Computed values

HSE06-D3(BJ) run on β-Si₃N₄(101̄0) surface terminated with 4.5 NH₂ and 4.5 NH per nm², band of the rock of NH2 bonded to Si (6 modes per cell), A_cell = 1.3 nm² (remark: not checked against measurements) finished: IR intensity per cell with the field normal to the surface = 2.8 km/mol
DFT-PBEsol run on clean Si(001)-2×1, band of the bend of SiH bonded to three Si (2 modes per cell) at the reacting site after the step SbH3(g) → SbH2* + H* (at the two atoms of one dimer (bare Si and bare Si)), 2.4 nm² cell (remark: not checked against measurements; the product may have lower forms; rough, from few k-points) finished: I_IR per cell (in-plane, x + y) = 850 km/mol
rev-vdW-DF2 run on α-cristobalite SiO2(101) with 4.9 single silanols per nm², band of the bend of OH bonded to Si (the higher in wavenumber of 2 such; one mode per cell) at the reacting site after the step O-H* + SiH3(NiPr2) → O-SiH3* + HNiPr2, 1.6 nm² cell (remark: not checked against measurements; the product may have lower forms; less sure, as it couples to atoms that were held) finished: IR intensity per cell with the field normal to the surface = 25 km/mol